Simulation summary

Q: What does N12 give for a LiBa₂AgP₂(112̄0) slab in P6̄m2 (11.1 Å thick) (remark: doubtful: it includes the strain energy of another functional's geometry)?
A: The surface energy per unit area is 0.7 J/m^2.

Task: estimate the r²SCAN result for an InAl₂As₃(100) slab in Cmc2₁ (12.3 Å thick).
Answer: surface energy per unit area 0.7 J/m^2

Task: estimate the r²SCAN result for the (110) surface of PbHfO₃ (lead hafnate) in C2/m (11.2 Å thick).
Answer: surface energy per unit area 0.6 J/m^2

Task: estimate the GGA-PBEsol result for the (10-11) surface of Y2Pd6B in R-3m (9.7 Å film).
Answer: surface energy per unit area 1.4 J/m^2